orthorhombic titanium disilicide in Fddd, Ag diffusing by the vacancy mechanism, substitutional on the Si site, paired with V_Si, lattice parameters a < b < c by r2SCAN meta-GGA → Bader charge of Ag in the lowest-energy configuration -0.64 e, Ag magnetic moment in the lowest-energy configuration 0.0 μ_B, defect relaxation volume in the ground state 5.9 Å3, closest Ag-Si contact in the lowest-energy structure 2.58 angstrom, closest Ag-Ti contact in the lowest-energy structure 2.59 angstrom
Cu₂O(100) with 5.6 bridging OH/nm² (model of native copper oxide), tetrakis(dimethylamido)hafnium adsorbed on a full inhibitor layer of aniline (bound by aniline + OH* → C6H6N* + H2O; 4.2 per nm²), less one molecule per cell,, A = 1.43 nm², P = 10 Pa by transition-state theory on r2SCAN+rVV10 (remark: not checked against measurements; with estimated vibrations) → log10 of the equilibrium fractional coverage by the intact molecule at 250 °C, ignoring reactions -7.2